First-principles data

Crystal  Space group  System  Functional  Remark  Formation energy [eV]
indium gallium phosphide InGa2P3  I-4m2, #119  neutral Va_In defect, 30-atom cell, chemical potentials of the pure elements  GGA-PBEsol  -  3.62
hafnium nickel lead silicide Hf4Ni4PbSi3  P-43m, #215  neutral Va_Hf defect (site 1 of 2), 24-atom cell, chemical potentials of the pure elements  SevenNet-0 (machine-learned potential)  -  3.24
ZnAl3C3  R3m  neutral Zn vacancy, 28-atom cell, from the pure elements  GGA-PBEsol  -  3.05
Al2Au intermetallic  I4/mcm, #140  neutral Va_Al defect, 24-atom supercell, Au-rich conditions  PBE+D3  doubtful: it includes the strain energy of another functional's geometry  0.94
Ga4SbAs3  P3m1, #156  neutral Va_Ga defect (site 4 of 4), 32-atom cell, chemical potentials of the pure elements  RPBE+D3  doubtful: it includes the strain energy of another functional's geometry  1.21
zinc-blende aluminum arsenide  F-43m, #216  neutral Al_As defect, 32-atom supercell, As-rich conditions  MS2  doubtful: it includes the strain energy of another functional's geometry  5.13
magnesium zinc oxide Mg3ZnO4  R-3m, #166  neutral Va_Mg defect (site 2 of 2), 32-atom cell, chemical potentials of the pure elements  GGA-PBEsol  -  8.35
gallium aluminum phosphide GaAlP2  P-4m2, #115  neutral Al_Ga defect, 32-atom cell, chemical potentials of the pure elements  GGA-PBE  -  -0.41